Simulation summary

AuBaSnZn2 (#107) was studied in PBEsol, where its stiffness matrix element C33 equals 89.40 GPa, its stiffness matrix element C44 equals 26.12 GPa, its isotropic Poisson ratio (VRH) equals 0.324, its v_L (polycrystal) equals 3.397 km s⁻¹, its shear sound speed (polycrystalline) equals 1.734 km s⁻¹ and its Debye temperature (elastic) equals 202.4 K.